## Ga2Al2PAs3 (space group P-4m2), -0.5% biaxial strain in the (001) plane
DFT (r2SCAN) results
mh* (harmonic average over directions): 0.232 m_0
energy difference ΔE with respect to the unstrained lattice: 0.415 meV atom⁻¹
mean in-plane stress σ∥ (positive = tensile): -0.625 GPa

## CsLiSnN2 (cesium lithium tin nitride) (space group P-4m2), +1% biaxial strain in the (001) plane
DFT-PBEsol results
mh* (harmonic average over directions): 1.525 m_0
energy difference ΔE with respect to the unstrained lattice: 1.366 meV atom⁻¹
mean in-plane stress σ∥ (positive = tensile): 1.256 GPa

## cubic Cs3Sb, +2.4% uniaxial strain along [110]
GLLB-SC results
remark: doubtful
mh* (harmonic average over directions): 0.900 m_0

## NaLaHf2O6 (sodium lanthanum hafnium oxide) (space group P4/mmm), at 9 GPa
DFT-PBE results
remark: doubtful
mh* (harmonic average over directions): 1.642 m_0

## Zr3TiSe8 (space group Amm2)
DFT (LDA) results
mh* (harmonic average over directions): 0.251 m_0

## HfGeTi2O8 (space group Pmm2), +0.75% shear strain between [010] and [001]
PBE+D3(BJ) results
mh* (harmonic average over directions): 2.344 m_0
energy difference ΔE with respect to the unstrained lattice: 0.050 meV atom⁻¹
shear stress component: 0.145 GPa

## Hf2Sn2SeS7 (space group P1), +1.5% biaxial strain in the (001) plane
DFT-PBE results
remark: doubtful: the gap is so narrow that the bands may be inverted
mh* (harmonic average over directions): 0.735 m_0

## ordered Cs0.75Rb0.25F (space group Cmmm)
DFT (LDA) results
remark: doubtful
mh* (harmonic average over directions): 2.048 m_0

## Zn6S5Se (space group P3m1)
GLLB-SC results
mh* (harmonic average over directions): 0.463 m_0

## ordered Ge0.4Si0.6 (space group C2/m)
DFT-PBEsol results
mh* (harmonic average over directions): 0.165 m_0

## Sc2Y3B3N8 (space group Pm)
DFT (LDA) results
remark: doubtful
mh* (harmonic average over directions): 1.253 m_0

## ZrO2 (zirconium oxide) (space group Pbcn), on the lattice of TiO2
PW91 results
remark: doubtful
mh* (harmonic average over directions): 1.107 m_0

## ordered Ga1.5Al0.5O3 (space group R3), -1.5% biaxial strain in the (0001) plane
DFT-PBE results
mh* (harmonic average over directions): 1.404 m_0
energy difference ΔE with respect to the unstrained lattice: 6.772 meV atom⁻¹
mean in-plane stress σ∥ (positive = tensile): -7.217 GPa

## BeZnSeTe (space group P3m1), +3% biaxial strain in the (0001) plane, other dimensions held
RPBE results
mh* (harmonic average over directions): 0.308 m_0

## MoSSe (space group P6_3mc), -0.8% uniaxial strain along [1-100]
DFT (LDA) results
mh* (harmonic average over directions): 0.823 m_0
energy difference ΔE with respect to the unstrained lattice: 0.846 meV atom⁻¹
axial stress under uniaxial loading (tensile positive): -1.686 GPa

## Li2BiSbO6 (space group P4/m), at 12 GPa
DFT-PBE results
remark: doubtful
mh* (harmonic average over directions): 1.311 m_0